First-principles data

At the PBEsol level, Si: the Si(001) surface with 3 O and 1 H added, structure ecf5da shows an energy from the start of 0.08 eV.

According to PBEsol, HfO2: monoclinic HfO2 with 1 F, 3 O and 1 Si added, and 1 Hf removed, in charge state −1, structure c874a1 has an energy from the start of 0.06 eV.